An O atom (bonded to 2 In and 2 Ga; 2.52 Å from the defect) at an O vacancy holding one H (charge -1; as H on metal; the missing O was bonded to 2 In and 1 Ga; nearest metals Ga at 1.5 Å, In at 2.0 Å, In at 2.6 Å, In at 3.2 Å and Ga at 3.2 Å) in amorphous indium gallium oxide with an atomic In:Ga ratio of 2:1 was studied in r²SCAN (remark: such values missed their lab check; a learned potential made the glass; it may ionize in a larger cell; metals trap two of the electrons, and in HSE06 such forms are almost never as stable as charge +1), where its quadrupole coupling C_Q of ¹⁷O equals -2.38 MHz and its field-gradient asymmetry η equals 0.86.